DFT results

We ran DFT-r2SCAN on Ca5VP4 in P21/m and found that its computed energy band gap is 0.27 eV.
We ran r²SCAN+rVV10 on MgAlPO in P2 and found that its D_calc is 2.70 g/cc, its energy above the lowest-energy combination of other phases is 84 meV/atom and its cohesive energy (E_coh) is 4.79 eV/atom.
When monoclinic Hf2InFeO6 in P21/c, no. 14 is calculated with r²SCAN+U, the max. atomic moment is 3.31 μB, the magnetization is 0.00 T and the lowest energy among non-FM spin configurations, referenced to FM is -25 meV per magnetic atom.
When triclinic AuGeSe3 in P-1, no. 2 is calculated with r²SCAN+rVV10, the average volume per atom is 28.2 Å³/atom.
When orthorhombic Mo2Nb2BaK3O12 in Fdd2, no. 43 (double counting: following, bands: pbesol, kelvin: 600) is calculated with PBEsol+DMFT at 600 K, paramagnetic, the charge gap of the paramagnetic DMFT solution is 0.0 eV, the DMFT quasiparticle mass enhancement m*/mb is 1.40, the Sommerfeld parameter γ per f.u. in dynamical mean-field theory (DMFT) is 22.7 mJ/(mol K²), the maximum single-axis long-lived local moment of the paramagnetic phase from DMFT is 0.44 μB and the largest instantaneous local magnetic moment along one axis from DMFT is 1.69 μB.
We ran DFT-r2SCAN on Sc3NbN4 in P-3m1 and found that its E_form is -2.03 eV/atom.
We ran DFT-r2SCAN on monoclinic ZrMnYCaO6 in Cc, no. 9 and found that its average volume per atom is 12.1 Å³/atom.
When monoclinic ErEuCe3N5 in C2/m, no. 12 is calculated with DFT-r2SCAN, the E_form is -1.69 eV/atom.
When La3PdAlS7 in P63 is calculated with DFT-HSE06, the computed energy band gap is 1.30 eV.
When tetragonal Mn8Ca3NaSi8 (114) in P4/mmm, no. 123 is calculated with DFT-PBEsol, the γ_surf is 1.51 J m⁻².
When monoclinic CdCuSi3As5 in Cc, no. 9 is calculated with r²SCAN+rVV10, the D_calc is 4.87 g/cc, the energy above the lowest-energy combination of other phases is 14 meV/atom and the cohesive energy (E_coh) is 3.64 eV/atom.
When tetragonal Al9Mn8Ge7 in P4mm, no. 99 is calculated with DFT-r2SCAN, the D_calc is 5.55 g/cc, the energy above the lowest-energy combination of other phases is 34 meV/atom, the cohesive energy (E_coh) is 3.74 eV/atom and the D(EF) is 0.30 per eV per atom.
When triclinic Al2CuSbO6 in P-1, no. 2 is calculated with r²SCAN+rVV10, the E_form is -2.27 eV/atom.
When monoclinic Fe2Cu20O13 in C2, no. 5 is calculated with r²SCAN+U, the magnetization M is 0.00 μ_B/atom.
We ran DFT-r2SCAN on tetragonal ZrMg2 in I4/mmm, no. 139 and found that its average volume per atom is 22.3 Å³/atom.
We ran DFT-r2SCAN on the (101) surface of LiTa3Ir3AlSn2 in Imm2 (remark: may be polar) and found that its γ_surf is 2.08 J m⁻².